Computed values

RhPt$_3$ (100) surface (space group I4/mmm, no. 139), thickness t = 5.8 Å; HSE12s (remark: doubtful: it includes the strain energy of another functional's geometry); surface energy γ 2.12 J/m2
Ag2ZnAlTe4 (space group I-4, tetragonal), point defect In_Al, sublattice concentration 1/4; r²SCAN; N(E) within ~0.4 eV of E$_F$ 0.509 states/eV per atom
Z-phase NbCrN (110) surface, thickness t = 6.4 Å; mBEEF (remark: doubtful: it includes the strain energy of another functional's geometry); surface energy γ 2.12 J/m2
Hf$_3$Au$_5$ (space group P4/mmm, no. 123), neutral antisite gold on the hafnium sublattice (10-fold site), 32-atom simulation cell, Au-rich chemical potentials; GGA-PBEsol; E$_f$ 0.14 eV
Ru$_2$NiAgAl$_6$ (space group C2, no. 5), zinc on the aluminum site (site 4 of 6), site fraction 1/18; vdW-DF (remark: doubtful: it includes the strain energy of another functional's geometry); energy of substitution 0.50 eV
Sr$_2$Ti$_2$As$_2$OF$_2$ (100) surface (space group I4/mmm, no. 139), thickness t = 8.0 Å; HSE (remark: doubtful: this k-mesh is coarse for a metal); CBM depth below vacuum 2.38 eV
HfTi$_3$C$_2$N$_2$ (space group P4/mmm, no. 123), tin on the titanium site (next to 4 C and 2 N), site fraction 1/12; r²SCAN; N(E) within ~0.4 eV of E$_F$ 0.287 states/eV per atom
NbW2 (space group P21/m); HSE; calculated E$_{gap}$ 0.00 eV
Cu2HgGeSSe3 (space group Cm), (010) surface, 12.1 Å film; DFT-LDA; CBM depth below vacuum 5.12 eV
ordered Hf$_{0.5}$Zr$_{0.5}$Ni$_2$ (space group F$\bar{4}$3m, no. 216), neutral missing nickel atom, 24-atom supercell, elemental reference states; MS-B86bl (remark: doubtful: it includes the strain energy of another functional's geometry); E$_f$ 2.70 eV
TiPd$_2$In (space group Fm$\bar{3}$m, no. 225); HSE; calculated E$_{gap}$ 0.00 eV
CrSeI (space group Pmmn), sheet, 1 layer; rVV10; maximum local spin moment 2.943 Bohr magnetons